Calculated properties

HSE06 on r2SCAN geometries run on amorphous phase of In-Ga-Zn-O with 2:3:1 cation stoichiometry, O atom (neighbours Ga at 1.86 Å (which has 4 O), In at 2.13 Å (5 O), In at 2.14 Å (6 O); 3.25 Å from the defect) at an O vacancy (charge +2; the missing O was bonded to 2 In and 1 Ga; nearest metals In at 2.1 Å, In at 2.4 Å, Ga at 2.8 Å, Ga at 3.1 Å and Zn at 3.3 Å) (remark: such values missed their lab check; a learned potential made the glass; includes a lasting rearrangement of the glass) finished: quadrupole coupling C_Q of ¹⁷O = 5.41 MHz, field-gradient asymmetry η = 0.75
r2SCAN run on amorphous In-Ga oxide (In:Ga = 1:1), O atom (bonded to 2 In and 1 Ga; 3.14 Å from the defect) at an O vacancy holding two H (charge 0; as two H on metals; the missing O was bonded to 3 In and 1 Ga; nearest metals In at 1.9 Å, In at 2.1 Å, Ga at 2.4 Å, In at 2.5 Å and In at 3.9 Å) (remark: such values missed their lab check; a learned potential made the glass) finished: quadrupole coupling C_Q of ¹⁷O = 4.83 MHz, field-gradient asymmetry η = 0.75
LAK on r2SCAN geometries run on In-Ga-O in the amorphous phase (In:Ga at. ratio 3:1), O atom (of a hydroxyl; neighbours Ga at 1.85 Å (which has 4 O), In at 2.27 Å (6 O), In at 2.40 Å (6 O); H at 0.977 Å; 0.98 Å from the defect) at interstitial H (charge -1; as a hydroxyl; nearest metals Ga at 2.3 Å, In at 2.6 Å, In at 2.8 Å, Ga at 3.0 Å and In at 3.3 Å) (remark: such values missed their lab check; a learned potential made the glass; the structure isn't a minimum in HSE06; it may ionize in a larger cell; metals trap two of the electrons, and in HSE06 such forms are almost never as stable as charge +1; includes a lasting rearrangement of the glass) finished: quadrupole coupling C_Q of ¹⁷O = -5.46 MHz, field-gradient asymmetry η = 0.66
HSE06 on r2SCAN geometries run on amorphous phase of In-Ga-Zn-O with 2:1:3 cation stoichiometry, O atom (bonded to 1 Ga and 2 Zn; 1.83 Å from the defect) at interstitial H (charge +1; as a hydroxyl; nearest metals Zn at 2.3 Å, Zn at 2.5 Å, Zn at 2.5 Å, Zn at 2.6 Å and Ga at 2.8 Å) (remark: such values missed their lab check; a learned potential made the glass) finished: quadrupole coupling C_Q of ¹⁷O = 4.76 MHz
LAK on r2SCAN geometries run on amorphous In-Ga-Zn oxide (In:Ga:Zn = 1:1:2), O atom (bonded to 2 In and 2 Zn; 3.06 Å from the defect) at interstitial H (charge -1; as H on metal; nearest metals Zn at 1.7 Å, Zn at 1.8 Å, Zn at 2.8 Å, Zn at 3.0 Å and In at 3.0 Å) (remark: such values missed their lab check; a learned potential made the glass; usually not the lowest form at this charge) finished: quadrupole coupling C_Q of ¹⁷O = -2.07 MHz
r2SCAN run on amorphous phase of In-Ga-Zn-O with 1:3:6 cation stoichiometry, O atom (bonded to 2 Ga and 1 Zn; 3.81 Å from the defect) at an O vacancy with one H 4.0 Å away (charge -1; as H on metal; the missing O was bonded to 2 Ga and 2 Zn; the metals nearest to the vacant site are Ga at 1.3 Å, Zn at 1.8 Å, Zn at 2.0 Å, Zn at 3.1 Å and Ga at 3.6 Å) (remark: such values missed their lab check; a learned potential made the glass; metals trap two of the electrons, and in HSE06 such forms are almost never as stable as charge +1; includes a lasting rearrangement of the glass) finished: quadrupole coupling C_Q of ¹⁷O = 4.37 MHz, field-gradient asymmetry η = 0.84
HSE06 on r2SCAN geometries run on amorphous In-Zn oxide (In:Zn = 1:1), O atom (bonded to 3 In and 1 Zn; 2.71 Å from the defect) at an O vacancy with one H 4.2 Å away (charge +1; as H on metal; the missing O was bonded to 3 In and 1 Zn; the metals nearest to the vacant site are In at 2.0 Å, In at 2.3 Å, In at 2.5 Å, Zn at 2.6 Å and Zn at 2.6 Å) (remark: such values missed their lab check; a learned potential made the glass) finished: quadrupole coupling C_Q of ¹⁷O = 3.31 MHz
LAK on r2SCAN geometries run on amorphous Ga-Zn oxide (Ga:Zn = 2:1), O atom (bonded to 2 Ga and 1 Zn; 2.79 Å from the defect) at interstitial H (charge -1; as H on metal; nearest metals Ga at 1.6 Å, Zn at 2.1 Å, Zn at 2.8 Å, Ga at 2.9 Å and Zn at 3.5 Å) (remark: such values missed their lab check; a learned potential made the glass; usually not the lowest form at this charge; includes a lasting rearrangement of the glass) finished: quadrupole coupling C_Q of ¹⁷O = 4.38 MHz
r2SCAN run on amorphous phase of In-Ga-Zn-O with 2:1:1 cation stoichiometry, O atom (bonded to 2 In and 1 Ga at 1.90 to 2.07 Å), pristine, quenched model 8 (remark: such values missed their lab check; a learned potential made the glass) finished: quadrupole coupling C_Q of ¹⁷O = 4.60 MHz, field-gradient asymmetry η = 0.60
HSE06 on r2SCAN geometries run on amorphous phase of In-Ga-Zn-O with 4:1:1 cation stoichiometry, O atom (bonded to 3 In and 1 Ga; 2.52 Å from the defect) at interstitial H (charge -1; as a hydroxyl; nearest metals Zn at 2.3 Å, In at 2.6 Å, In at 2.6 Å, Zn at 2.9 Å and In at 3.0 Å) (remark: such values missed their lab check; a learned potential made the glass; it may ionize in a larger cell; metals trap two of the electrons, and in HSE06 such forms are almost never as stable as charge +1; the sign means little, as η is near 1) finished: quadrupole coupling C_Q of ¹⁷O = 2.80 MHz
HSE06 on r2SCAN geometries run on amorphous phase of In-Ga-Zn-O with 3:2:1 cation stoichiometry, O atom (bonded to 2 In, 1 Ga and 1 Zn; 3.51 Å from the defect) at an O vacancy holding one H (charge -1; as H on metal; the missing O was bonded to 1 In and 2 Ga; nearest metals Ga at 1.8 Å, In at 2.4 Å, Ga at 2.8 Å, In at 3.4 Å and Ga at 3.5 Å) (remark: such values missed their lab check; a learned potential made the glass; it may ionize in a larger cell; metals trap two of the electrons, and in HSE06 such forms are almost never as stable as charge +1) finished: quadrupole coupling C_Q of ¹⁷O = 2.60 MHz
r2SCAN run on amorphous phase of In-Ga-Zn-O with 5:1:3 cation stoichiometry, O atom (bonded to 1 In, 2 Ga and 1 Zn; 3.72 Å from the defect) at interstitial H (charge +1; as a hydroxyl; nearest metals Zn at 2.4 Å, Zn at 2.5 Å, Zn at 2.5 Å, In at 2.6 Å and In at 2.7 Å) (remark: such values missed their lab check; a learned potential made the glass; the structure isn't a minimum in HSE06; includes a lasting rearrangement of the glass; the sign means little, as η is near 1) finished: quadrupole coupling C_Q of ¹⁷O = 1.14 MHz, field-gradient asymmetry η = 0.93
HSE06 on r2SCAN geometries run on Ga-Zn-O in the amorphous phase (Ga:Zn at. ratio 1:2), O atom (bonded to 2 Ga and 1 Zn; to 2 Ga and 2 Zn without the defect; 3.12 Å from the defect) at interstitial H (charge -1; as H on metal; nearest metals Ga at 1.5 Å, Ga at 2.6 Å, Zn at 2.9 Å, Zn at 3.0 Å and Ga at 3.1 Å) (remark: such values missed their lab check; a learned potential made the glass; usually not the lowest form at this charge; includes a lasting rearrangement of the glass) finished: quadrupole coupling C_Q of ¹⁷O = 6.77 MHz
LAK on r2SCAN geometries run on amorphous phase of In-Ga-Zn-O with 3:1:2 cation stoichiometry, O atom (bonded to 3 In and 1 Zn; 3.39 Å from the defect) at an O vacancy with one H 3.3 Å away (charge -1; as H on metal; the missing O was bonded to 3 In and 1 Zn; the metals nearest to the vacant site are In at 1.7 Å, In at 2.1 Å, In at 2.5 Å, In at 2.7 Å and Zn at 3.7 Å) (remark: such values missed their lab check; a learned potential made the glass; it may ionize in a larger cell; metals trap two of the electrons, and in HSE06 such forms are almost never as stable as charge +1) finished: quadrupole coupling C_Q of ¹⁷O = 2.47 MHz
LAK on r2SCAN geometries run on Ga-Zn-O in the amorphous phase (Ga:Zn at. ratio 1:1), O atom (bonded to 2 Ga and 1 Zn; 1.53 Å from the defect) at interstitial H (charge +1; as a hydroxyl; nearest metals Zn at 2.3 Å, Ga at 2.3 Å, Zn at 2.4 Å, Ga at 2.6 Å and Ga at 2.6 Å) (remark: such values missed their lab check; a learned potential made the glass) finished: quadrupole coupling C_Q of ¹⁷O = 3.32 MHz
r2SCAN run on In-Zn-O in the amorphous phase (In:Zn at. ratio 5:1), O atom (bonded to 3 In and 1 Zn at 2.04 to 2.34 Å), pristine, quenched model 5 (remark: such values missed their lab check; a learned potential made the glass; the sign means little, as η is near 1) finished: quadrupole coupling C_Q of ¹⁷O = 2.55 MHz, field-gradient asymmetry η = 0.94
LAK on r2SCAN geometries run on In-Zn-O in the amorphous phase (In:Zn at. ratio 1:5), O atom (bonded to 2 In and 2 Zn; 3.03 Å from the defect) at interstitial H (charge -1; as a hydroxyl; nearest metals Zn at 2.3 Å, Zn at 2.3 Å, Zn at 2.5 Å, Zn at 2.5 Å and In at 2.6 Å) (remark: such values missed their lab check; a learned potential made the glass; it may ionize in a larger cell; metals trap two of the electrons, and in HSE06 such forms are almost never as stable as charge +1; the sign means little, as η is near 1) finished: quadrupole coupling C_Q of ¹⁷O = -1.44 MHz
LAK on r2SCAN geometries run on amorphous In-Ga-Zn oxide (In:Ga:Zn = 1:3:2), O atom (neighbours Ga at 1.90 Å (which has 4 O), Zn at 2.10 Å (4 O), In at 2.22 Å (5 O), In at 2.26 Å (6 O); 2.76 Å from the defect) at an O vacancy (charge +2; the missing O was bonded to 2 In, 1 Ga and 1 Zn; nearest metals Zn at 2.2 Å, In at 2.3 Å, In at 2.3 Å, Ga at 2.9 Å and Ga at 3.2 Å) (remark: such values missed their lab check; a learned potential made the glass) finished: quadrupole coupling C_Q of ¹⁷O = 3.59 MHz, field-gradient asymmetry η = 0.48
HSE06 on r2SCAN geometries run on amorphous phase of In-Ga-Zn-O with 10:1:1 cation stoichiometry, O atom (bonded to 4 In; 2.82 Å from the defect) at an O vacancy holding one H (charge -1; as H on metal; the missing O was bonded to 4 In; nearest metals In at 2.0 Å, In at 2.5 Å, In at 2.5 Å, Ga at 2.7 Å and In at 3.2 Å) (remark: such values missed their lab check; a learned potential made the glass; it may ionize in a larger cell; metals trap two of the electrons, and in HSE06 such forms are almost never as stable as charge +1; includes a lasting rearrangement of the glass; the sign means little, as η is near 1) finished: quadrupole coupling C_Q of ¹⁷O = 2.86 MHz
HSE06 on r2SCAN geometries run on In-Ga-O in the amorphous phase (In:Ga at. ratio 1:5), O atom (bonded to 2 In and 1 Ga at 1.84 to 2.06 Å), pristine, quenched model 4 (remark: such values missed their lab check; a learned potential made the glass) finished: quadrupole coupling C_Q of ¹⁷O = 5.34 MHz
HSE06 on r2SCAN geometries run on In-Zn-O in the amorphous phase (In:Zn at. ratio 2:1), O atom (bonded to 1 In and 3 Zn; 3.51 Å from the defect) at interstitial H (charge +1; as a hydroxyl; nearest metals Zn at 2.4 Å, In at 2.5 Å, Zn at 2.5 Å, In at 2.9 Å and Zn at 3.1 Å) (remark: such values missed their lab check; a learned potential made the glass; the sign means little, as η is near 1) finished: quadrupole coupling C_Q of ¹⁷O = 1.74 MHz
r2SCAN run on amorphous Ga2O3, O atom (bonded to 3 Ga; 2.39 Å from the defect) at an O vacancy (charge +2; the missing O was bonded to 3 Ga; nearest metals Ga at 1.9 Å, Ga at 2.2 Å, Ga at 2.9 Å, Ga at 3.0 Å and Ga at 3.2 Å) (remark: such values missed their lab check; a learned potential made the glass; includes a lasting rearrangement of the glass) finished: quadrupole coupling C_Q of ¹⁷O = 6.76 MHz, field-gradient asymmetry η = 0.45
LAK on r2SCAN geometries run on In-Ga-O in the amorphous phase (In:Ga at. ratio 2:1), O atom (neighbours Ga at 1.85 Å (which has 4 O), In at 2.24 Å (5 O), In at 2.34 Å (5 O), In at 2.54 Å (6 O); 2.3 Å from the defect) at an O vacancy holding one H (charge +1; as H on metal; the missing O was bonded to 2 In and 2 Ga; nearest metals Ga at 1.8 Å, In at 2.2 Å, Ga at 2.3 Å, In at 2.4 Å and Ga at 3.4 Å) (remark: such values missed their lab check; a learned potential made the glass; the structure isn't a minimum in HSE06) finished: quadrupole coupling C_Q of ¹⁷O = -3.09 MHz, field-gradient asymmetry η = 0.74
LAK on r2SCAN geometries run on amorphous InGaZnO4 (cooled at 270 K/ps), O atom (neighbours Ga at 1.91 Å (which has 5 O), Ga at 1.91 Å (5 O), In at 2.20 Å (5 O); 3.59 Å from the defect) at an O vacancy with one H 3.6 Å away (charge -1; as H on metal; the missing O was bonded to 2 In and 1 Ga; the metals nearest to the vacant site are Zn at 1.5 Å, In at 1.9 Å, Zn at 2.1 Å, Zn at 2.6 Å and Ga at 3.0 Å) (remark: such values missed their lab check; a learned potential made the glass; metals trap two of the electrons, and in HSE06 such forms are almost never as stable as charge +1; includes a lasting rearrangement of the glass) finished: quadrupole coupling C_Q of ¹⁷O = 3.06 MHz, field-gradient asymmetry η = 0.78